{"formula": "TiTa2B4", "sg": "Immm", "case": "Nb substituting for Ta, 1 in 10", "xc": "r2SCAN+SOC", "density of states within about 0.4 eV of the Fermi energy [states/eV per atom]": 0.182}